Calculated properties

We ran r²SCAN+rVV10 on RbKAuBi (P2_1/m) and found that its magnetic moment is 0.00 μB per atom.

We ran r²SCANh on BaPbO2 (C2/c) and found that its theoretical band-gap energy is 2.75 eV.

When W3C2 (Pnma) is calculated with DFT (r2SCAN), the ρ_calc is 16.54 g/cc, the E_hull (compound itself excluded from the hull) is 201 meV per atom, the cohesive energy is 7.77 eV per atom and the density of states at the Fermi level is 0.41 per eV per atom.

We ran r²SCAN+U on Mg2Cd5FeSn4O16 (P2) and found that its incompressibility is 142 GPa.

When LaYNi2Te5 (P2/m) is calculated with r²SCAN+rVV10, the magnetic moment is 0.00 μB per atom.

When GaNbO3 (Pc) is calculated with PET-MAD, harmonic, on a structure that the potential relaxed and DFT didn't, the MLIP-predicted lowest ω_opt(Γ) (< 0 if imaginary) is 24 cm^-1, the maximum phonon frequency at Γ from a machine-learned interatomic potential (no NAC) is 769 cm^-1, the lowest cell-doubling zone-boundary phonon frequency (MLIP, imaginary modes shown as negative) is 11 cm^-1, the imaginary soft-mode frequency from an ML potential (most negative value, 0 if none) is 0 cm^-1, the maximum phonon frequency (machine-learning potential) is 769 cm^-1 and the average phonon frequency from a machine-learning interatomic potential is 336 cm^-1.

We ran r²SCAN+rVV10 on a (0 0 1)-oriented surface of KNbMoO6 (P4bm) (remark: may be polar) and found that its specific surface energy is 0.86 J/m².

We ran DFT (r2SCAN) on Tl4TiO4 (I-4) and found that its ρ_calc is 7.99 g/cc, its E_hull (compound itself excluded from the hull) is 67 meV per atom and its cohesive energy is 4.25 eV per atom.